DFT results

InGaZnO₄ (amorphous, quench rate = 270 K/ps), In atom (bonded to 6 O; 3.61 Å from the defect) at an O vacancy (charge 0; the missing O was bonded to 2 In, 1 Ga and 1 Zn; nearest metals Ga at 1.6 Å, In at 1.9 Å, Zn at 2.0 Å, In at 2.3 Å and In at 3.6 Å)
functional: DFT (r2SCAN)
remark: not checked against measurements; a learned potential made the glass; with the core hole its sign may differ
ΔE_B(In 1s, initial state) with respect to the pristine-film In average: -0.10 eV
initial-state In 1s core-level binding energy shift relative to the same atom in the defect-free structure: 0.08 eV